At the HSE06 band edges on the r²SCAN+rVV10 line-up level, an N-terminated TiN(111) / Hf0.5Zr0.5O2 (001) (monoclinic, space group P21/c) / N-terminated TiN(111) capacitor with shorted electrodes (8 cation planes thick, ordered alloy, clamped to the polar phase's lattice, twofold axis a along the polar phase's long axis, rock-salt TiN strained to fit the film, abrupt single-domain model) (remark: this method missed its lab check; an electrode reconstructed) shows a conduction band offset from the electrode Fermi level, mean of both interfaces of 2.29 eV and a mean VBO of the two electrode interfaces (E_F − E_V) of 3.16 eV.
At the PBEsol with a finer k-mesh on r²SCAN+rVV10 geometries level, ferroelectric orthorhombic (Pca2_1) Hf0.5Zr0.5O2(111) sandwiched between short-circuited Pt(111) electrodes (6 cation planes thick, ordered alloy, fcc Pt strained to fit the film, abrupt single-domain model, polarization counted from cubic fluorite, with La in place of all the outermost cations and 1/2 O removed for each outermost cation at its top interface, polarized away from the top interface) (remark: the same calculation in HSE06 missed its lab check) shows an electron Schottky barrier height with polarization pointing away from the interface of 3.02 eV, an electron Schottky barrier height with polarization pointing toward the interface of 2.05 eV, a hole Schottky barrier height with polarization pointing away from the interface of 0.90 eV and a hole barrier Φ_h at the interface with positive bound polarization charge of 1.87 eV.